First-principles data

zinc-blende SiGe in F-43m, vanadium (V, which isn't a vacancy) on Si's site, an ordered alloy, charge -1, spin 1, about Td symmetry / r2SCAN on HSE06 geometries / summed spin population Σρ(Ge) -0.19 electrons / summed spin population Σρ(Si) -0.01 electrons / summed spin population Σρ(V) 2.19 electrons
alpha-quartz SiO2 in P3221, Ge on Si's site next to Hf on Si's site, charge -1, spin 1/2, about C1 symmetry / DD-PBE0 on HSE06 geometries (remark: a lower, rearranged state exists) / summed spin population Σρ(Ge) 0.56 electrons / summed spin population Σρ(Hf) 0.00 electrons / summed spin population Σρ(O) 0.43 electrons / summed spin population Σρ(Si) 0.02 electrons
germanium-I, Hg(Ge) center, expt. lattice, Q = -1, spin state S = 1/2, point symmetry ≈ Cs / r2SCAN on HSE06 geometries (remark: probably depends on the cell's size; sensitive to the k-mesh) / summed spin population Σρ(Ge) 0.91 electrons / summed spin population Σρ(Hg) 0.09 electrons
β-trisilicon tetranitride, Ge(Si)-P(Si) pair, spin-1/2 center with charge 0 and roughly C1 symmetry / PBEsol on HSE06 geometries (remark: this charge is never the stable one) / summed spin population Σρ(Ge) 0.33 electrons / summed spin population Σρ(N) 0.47 electrons / summed spin population Σρ(P) 0.05 electrons / summed spin population Σρ(Si) 0.15 electrons
hexagonal germanium(IV) oxide, Hf(Ge)-H(i) pair, spin-1/2 center with charge 0 and roughly C1 symmetry / HSE (remark: this charge is never the stable one) / summed spin population Σρ(Ge) 0.45 electrons / summed spin population Σρ(H) 0.02 electrons / summed spin population Σρ(Hf) 0.06 electrons / summed spin population Σρ(O) 0.48 electrons
cubic yttrium sesquioxide in Ia-3, #206, Ge(Y)-Zr(Y) pair, q = +1, S = 1/2, 6-fold and 6-fold coordinated Y sites with mean O–Y distances of 2.28 and 2.28 Å, approximate C1 symmetry / DD-PBE0 on HSE06 geometries (remark: this charge is never the stable one) / summed spin population Σρ(Ge) 0.48 electrons / summed spin population Σρ(O) 0.49 electrons / summed spin population Σρ(Y) 0.02 electrons / summed spin population Σρ(Zr) 0.01 electrons
monoclinic zirconium(IV) oxide in P21/c, #14, Ge(Zr)-Mg(Zr) pair, spin-1/2 center with charge -1 and roughly C1 symmetry / r2SCAN on HSE06 geometries (remark: this charge is never the stable one) / summed spin population Σρ(Ge) -0.01 electrons / summed spin population Σρ(Mg) 0.00 electrons / summed spin population Σρ(O) 1.03 electrons / summed spin population Σρ(Zr) -0.02 electrons